When the Ta_{Al} defect in ordered Ga0.5Al0.5Sb (P-4m2) (an ordered alloy, in the growth that favours it most, with chemical potentials relative to the elements of -0.41 eV for Ta and -0.38 eV for Al) is calculated with r2SCAN+rVV10 with HSE06 band edges (remark: not checked against measurements), the defect formation enthalpy with the Fermi energy at midgap is 2.90 eV.
When an extra Mg atom in amorphous TiB2 (relaxed from the largest voids, mean over sites) is calculated with r2SCAN (remark: a learned potential made the glass), the Bader charge of Mg at the saddle point of the lowest-barrier hop is 1.52 e, the atoms-in-molecules (AIM) volume of Mg at the saddle of the easiest diffusion jump is 5.0 Å^3, the μ(Mg) at the saddle point, lowest-barrier hop is 0 Bohr magnetons and the d_min(Mg–X), X = any atom, at the lowest-energy-barrier saddle point is 2.14 angstrom.
We ran ωB97X-D3(BJ) on the reactant-side complex (gas-phase ligand exchange, HfHI3 + BH3 → HfH2I2 + BH2I) (singlet) and found that its H-B MBO (additional reactant–reactant bond) is 0.64 and its Σq_Hirshfeld (atoms of reactant 1) is 0.13 e.
When a Ga atom (bonded to 5 O at 1.84 to 2.11 Å; 3.0 Å from the defect's centre; at the interface) at an O vacancy with added N (charge +3; spin moment 2 μB; 1.1 Å into the amorphous In3GaZn2O8 from the interface) in a stack of Al2O3 on In3GaZn2O8 (both amorphous) is calculated with HSE06 ΔSCF (remark: atoms' shifts narrowly missed their lab check; one small model of the interface; the mean of any spin-split line; includes a wider rearrangement of the stack; atoms move off their sites), the gallium 2p binding energy minus its average over the interior of the amorphous In3GaZn2O8 lacking the defect is 1.20 eV.
We ran PBEsol on HSE06 geometries on the Ti_{Zr}–Y_{Zr} pair in monoclinic ZrO2 (charge 0, spin 1/2, about C1 symmetry, nucleus: O with 1 Ti at 1.86 Å, 1 Zr at 2.14 Å and 1 Y at 2.47 Å, 2.33 Å from the atom with the most spin) (remark: a lower, rearranged state exists) and found that its isotropic ¹⁷O HFCC is -19.3 MHz, its anisotropic ¹⁷O hyperfine coupling constant b (A∥ = a + 2b) is -34.2 MHz, its ¹⁷O quadrupolar coupling constant CQ is -3.32 MHz and its spin-up minus spin-down electron count in the atom's Voronoi cell is 0.226 electrons.
When B on Ga's site at the Ga core of the 90° Shockley partial in GaSb (F-43m) (Burgers vector 1/6⟨112⟩, line along ⟨110⟩, glide plane (111), core structure: glide set, with the double-period reconstruction, one defect per 17.3 Å of line) is calculated with r2SCAN, the shortest interatomic distance from B in the bulk crystal (charge state 0) is 2.37 angstrom, the Löwdin charge of B in the bulk, charge state 0 is -0.61 e and the relaxation volume in the bulk, charge state 0 is -25.3 Å^3.
We ran r2SCAN+rVV10 on the reaction Sn-O + CH3OH → Sn-OCH3 + H-O of one molecule with one Sn-O bond in amorphous SnO2 (at one 1.92 Å bond picked for a low transition state, with the attacked Sn bonded to 6 O, and the leaving O to 2 Sn at an angle of 140° to the bond) (remark: this method missed its lab check on reaction energies; a learned potential made the glass; other bonds change too; the search is unsure in glasses with a metal; the attacked bond doesn't fully break) and found that its change in Gibbs free energy on reaction at 1 bar per gaseous species and 25 °C is 1.27 eV, its change in Gibbs free energy on reaction at 1 bar per gaseous species and 400 °C is 2.08 eV and its change in Gibbs free energy on reaction at 1 bar per gaseous species and 900 °C is 3.11 eV.
When the nearest metal to an H on metal at an O vacancy holding one H (charge -1; with two electrons trapped on metals) in a-InGaZnO (In:Ga:Zn = 2:1:2) is calculated with LAK ΔSCF on r2SCAN geometries (remark: not checked against measurements; a learned potential made the glass; without the cell's charged background, about 0.2 eV higher per unit of positive charge; some sites may ionize in a larger cell; most sites are probably less stable than at charge +1), the average Zn 2p binding energy shift for 7 sites occupied by Zn, with respect to the Zn average in the defect-free film is 0.18 eV, the Zn 2p binding energy minus its mean value in the defect-free film (minimum over 7 Zn sites) is -0.11 eV and the Zn 2p core-level binding energy shift relative to the Zn average in the defect-free film (maximum over 7 sites where the atom is Zn) is 0.55 eV.
When an O atom (bonded to 3 Ga; to 1 In and 3 Ga without the defect; 2.95 Å from the defect) at an O vacancy with one H 4.1 Å away (charge +1; as H on metal; the missing O was bonded to 3 Ga; the metals nearest to the vacant site are Ga at 2.2 Å, Ga at 2.6 Å, Ga at 2.9 Å, Ga at 3.1 Å and Ga at 3.1 Å) in amorphous In-Ga oxide (In:Ga = 1:5) is calculated with LAK on r2SCAN geometries (remark: such values missed their lab check; a learned potential made the glass), the oxygen-17 quadrupolar coupling C_Q is 4.04 MHz.
When tetragonal (P42/nmc) Hf0.5Zr0.5O2 with Ga on 3.12% of the cation sites and P on 3.12% of the cation sites (stress-free, one quasi-random Hf15Zr15GaPO64 cell) is calculated with PBEsol (remark: not checked against measurements), the smallest pseudocubic lattice constant is 5.052 angstrom, the intermediate-length cell edge in the pseudocubic setting is 5.060 angstrom and the longest cell edge in the pseudocubic setting is 5.174 angstrom.
We ran PBEsol with a finer k-mesh on r2SCAN+rVV10 geometries on (001)-oriented polar orthorhombic ZrO2 (space group Pca2_1) between short-circuited molybdenum-terminated MoN(0001) electrodes (8 cation planes thick, NiAs-type MoN strained to fit the film, abrupt single-domain model, polarization counted from cubic fluorite) (remark: the same calculation in r2SCAN+rVV10 missed its lab check; the electrode is strained by up to 7.6%; includes any change in the interface's bonding) and found that its change in electron Schottky barrier height on polarization reversal (P away from minus toward the electrode) is -0.87 eV.
We ran r2SCAN on the Mg_{In}–P_{In} pair in zincblende InP (charge +1, Cs symmetry, local vibrational mode: the 9th highest of 12 found about its light atoms, in a phonon gap) (remark: its lab check passed, but had no case like this; further local modes may be missing) and found that its change in harmonic vibrational wavenumber when magnesium-26 replaces magnesium-24 in the defect center is -2.2 cm^-1.
We ran PBEsol on Ga diffusing along the (11-21)[1-100] STGB of hcp Ru (remark: the same calculation in r2SCAN missed its lab check) and found that its Q ∥ [1-100] (incl. any defect formation) is 3.34 eV, its Q ∥ [11-2-6] (incl. any defect formation) is 3.42 eV, its minimum activation energy over directions, referenced to bulk diffusion is -1.59 eV and its difference between grain-boundary and bulk activation energies plus segregation energy (lowest-barrier direction) is -2.24 eV.
When the band of the Si-O stretch of OH bonded to Si (mixed with the motion of the slab's own bonds; the lower in wavenumber of 2 such; 2 modes per cell) at the reacting site before the step O-H* + O-HfBr3* → (O)2HfBr2* + HBr (earlier: HfBr4 binds at O-H and loses Br as HBr) on amorphous SiO2 surface model (OH coverage = 4.1 nm⁻²) (1.5 nm² cell) is calculated with rev-vdW-DF2 (remark: not checked against measurements; one small patch, and a learned potential made the glass), the infrared intensity per cell for polarization perpendicular to the surface is 54 km/mol.
When the reaction Ga-O + H2S → Ga-SH + H-O of one molecule with one Ga-O bond in Ga2O3 in the amorphous state (at one 2.01 Å bond picked as typical, with the attacked Ga bonded to 6 O, and the leaving O to 3 Ga at angles of 107° and 131° to the bond, with the molecule beside it, before it reacts) is calculated with r2SCAN+rVV10 (remark: a learned potential made the glass; other bonds change too), the interatomic distance from the attacked Ga center to the leaving-group O is 3.76 angstrom, the internuclear distance r between the attacked gallium and the sulfur of the attacking molecule is 2.61 angstrom, the r(S_mol···H_transferred) is 1.34 angstrom and the O···H distance (leaving atom to transferred atom) is 2.55 angstrom.
We ran r2SCAN on the F_{O}–Si_{Y} pair in cubic Y2O3 (Ia-3) (charge +2, on the Y site with 6 O at 2.25 to 2.33 Å) (remark: such values missed their lab check) and found that its oxygen 1s initial-state chemical shift in binding energy, referenced to the perfect lattice and averaged over the 2 atoms in the higher-valued of 2 distinct sets lying 3.6 Å from the centre of the defect is 0.54 eV, its initial-state ΔBE(O 1s) vs. defect-free crystal (single atom at r = 4.0 Å from defect center) is 0.48 eV, its initial-state ΔBE(O 1s) vs. defect-free crystal (single atom at r = 4.2 Å from defect center) is 0.48 eV and its initial-state ΔBE(O 1s) vs. defect-free crystal (single atom at r = 4.3 Å from defect center) is 0.55 eV.
When Pd diffusion by exchange with a vacancy in HfC (Fm-3m) (on C's site, paired with a vacancy of C, rich limits set by the pure elements or spontaneous vacancies, ignoring other compounds) is calculated with RPBE on r2SCAN geometries (remark: the same calculation in r2SCAN missed its lab check; diffusion in real samples may be far faster), the activation energy for diffusion including vacancy formation in the hafnium-rich limit is 3.22 eV and the activation energy for diffusion including vacancy formation in the carbon-rich limit is 4.34 eV.
When an ordered monolayer of the silanetriol C12H28O3Si (O-H* + R-Si(OH)3 → O-Si(OH)2R* + H2O, R = dodecyl) on hydroxylated monoclinic HfO2(-111) with 2.3 terminal and 2.3 bridging OH per nm² (2.29 molecules per nm², 1 per cell) is calculated with r2SCAN+rVV10 on rev-vdW-DF2 geometries (remark: this kind of calculation missed its lab check; such changes were mostly too negative; the silanes aren't cross-linked; protons moved, so the layer isn't quite the equation's product; includes a rearrangement of the surface), the WF shift vs. uncoated substrate (flat-band vacuum-level step) is -1.32 eV.
When one Ni adatom on 4H-polytype SiC(0001) with every top Si capped by one H is calculated with rev-vdW-DF2 (remark: the same calculation in r2SCAN+rVV10 missed its lab check on barriers), the adatom migration barrier for hopping in the most favorable direction is 0.406 eV.
We ran r2SCAN on GaP (F-43m) with C on 3.12% of the Ga sites (7.7×10²⁰ cm⁻³) (periodic array of neutral dopants, at the undoped r2SCAN lattice, no spin-orbit coupling) (remark: not checked against measurements) and found that its calculated ΔEg on doping (host-like band edges) is -0.059 eV.
We ran HSE06-D3(BJ)//r2SCAN+rVV10 on the reaction Ni* + 2 F* + SiI4(g) → Ni vacancy + NiFI(g) + SiFI3(g) at a top Ni atom (originally bonded to 5 F) on (110) NiF2 (1.20 nm² cell) (remark: r2SCAN+rVV10 missed its lab check on which materials etch) and found that its energy change of the overall reaction per etched atom is 3.99 eV.
When Mg on Ga's site next to Mg on Ga's site in wurtzite GaN (P63mc) (charge -1, spin 1/2, about Cs symmetry, nucleus: Mg with 4 N at 2.00 to 2.14 Å, part of the defect, 2.14 Å from the atom with the most spin) is calculated with HSE06, the ²⁵Mg NQCC is 14.5 MHz, the η_EFG is 0.23, the spin-up minus spin-down electron count in the atom's Voronoi cell is 0.018 electrons, the s contribution to the site's PAW-sphere spin magnetisation is -0.002 electrons, the p-orbital spin population in the atom's PAW sphere is 0.005 electrons and the atomic d spin population ρd (PAW sphere) is 0.004 electrons.
We ran ωB97M-V/C-PCM//B3LYP-D4 on H3PO4-mediated Si–N bond scission in aqueous solution at a Si(OH)-NH vertex of the Si4(NH)6 cage (silicon nitride cluster model, H on the other vertices) (3 further explicit waters, etchant at 1 mol/L, associative path) (remark: this method missed its lab check) and found that its free energy of the adduct INT4 relative to the isolated reactants at 25 °C is -17.1 kJ/mol and its ΔG(separated reactants → Si-N cleavage TS3) at 25 °C is -18.5 kJ/mol.
We ran r2SCAN on an O atom (bonded to 3 In; 3.09 Å from the defect) at an O vacancy with one H 2.8 Å away (charge -1; as H on metal; the missing O was bonded to 4 In; the metals nearest to the vacant site are In at 1.8 Å, In at 2.1 Å, In at 2.1 Å, In at 2.6 Å and In at 3.7 Å) in In2O3 in the amorphous state (remark: such values missed their lab check; a learned potential made the glass; it may ionize in a larger cell; metals trap two of the electrons, and in HSE06 such forms are almost never as stable as charge +1) and found that its oxygen-17 quadrupolar coupling C_Q is 4.01 MHz and its quadrupolar asymmetry is 0.87.
We ran transition-state theory on PBEsol on a lone Si ad-atom on Pd(100) (remark: the same calculation in r2SCAN+rVV10 missed its lab check on barriers) and found that its k_hop per path along the easiest direction (T = 25 °C) is 4e-17 s⁻¹, its k_hop per path along the easiest direction (T = 100 °C) is 3.1e-11 s⁻¹, its k_hop per path along the easiest direction (T = 250 °C) is 0.00016 s⁻¹ and its k_hop per path along the easiest direction (T = 400 °C) is 0.87 s⁻¹.
When Au_4 cluster on monolayer MoTe2 (lowest form found, unreacted with the surface) is calculated with PBEsol (remark: the same calculation in r2SCAN+rVV10 missed its lab check), the energy gain per atom on clustering of isolated adatoms (positive if clustering is favourable) is 0.93 eV, the dissociation energy for loss of one atom as an isolated adatom is 1.53 eV, the energy per atom relative to the bulk metal is 1.32 eV, the Eb = (E_slab + n E_atom − E_cluster/slab)/n is 2.42 eV and the dissociation energy into adsorbed 2-atom and 2-atom clusters is 1.34 eV.
When gaseous SnF2(OH) (name: difluoro(hydroxo)tin) is calculated with binary-encounter-Bethe (BEB) theory on G0W0 levels//ωB97X-D3(BJ) (remark: not checked against measurements), the total electron ionization cross section at 100 eV is 7.71 Å², the total electron ionization cross section at 200 eV is 6.69 Å², the total electron ionization cross section at 500 eV is 4.23 Å² and the total electron ionization cross section at 1000 eV is 2.64 Å².
We ran RPBE on r2SCAN geometries on Fe diffusion by exchange with a vacancy in Al (Fm-3m) (on Al's site, paired with a vacancy of Al) (remark: not checked against measurements) and found that its 3D migration barrier is 1.17 eV, its maximum saddle-point energy of the dopant-moving jumps, with the lowest dopant–vacancy pair as zero is 1.17 eV and its vacancy–solute binding energy, positive for attraction is -0.02 eV.
We ran r2SCAN on W solute at a Σ17 [001](410) symmetric tilt GB in fcc Cu (substituting for Cu 3.2 Å from the boundary plane, one solute atom per 0.79 nm²) (remark: this method missed its lab check) and found that its solute segregation energy, referenced to a substitutional site in bulk Cu (negative values favour segregation) is -0.17 eV.
When chlorine interstitial (Cl_i) in a-In-Ga-Zn-O with In:Ga:Zn = 5:1:3 (at a site where it rests at charge -1 as a chloride ion, with Cl bonded to Zn at 2.32 Å, In at 2.64 Å, Zn at 2.69 Å, Zn at 2.76 Å, Fermi level at the conduction band minimum, against ½Cl2) is calculated with HSE06 (remark: a learned potential made the glass; not checked against measurements; one site in one model; includes a lasting rearrangement of the glass), the defect formation energy, q = -1 is -1.12 eV.
We ran rev-vdW-DF2 on the reaction HF* → F* + H* on Ru/Si-terminated CsCl-type RuSi(110) precovered with 10.3 F per nm² (0.97 nm² cell) (remark: this method missed its lab check on clean surfaces' barriers; the layer has a lower arrangement that the search missed; the barrier may be too high, as the path starts above the reactants' lowest state; the surface itself rearranges; counts from the reactant's rearranged layer; the top may be too high, as its layer is in a higher form than the reactant's; the search may have missed a lower arrangement of the layer; may include a further rebuilding of the surface; the layer is metastable; a lower path, on which other bonds change too, may exist) and found that its TS energy vs. gas-phase reactant is 1.25 eV.
When the reaction Cr* + F* + Sn(acac)2(g) → Cr(acac)* + SnF(acac)(g) at a top Cr atom (originally bonded to 5 F) on CrF3(01-12), fivefold site (1.27 nm² cell) is calculated with ωB97M-V//r2SCAN+rVV10 (remark: not checked against measurements), the ΔE_uptake of the ligand is -1.72 eV.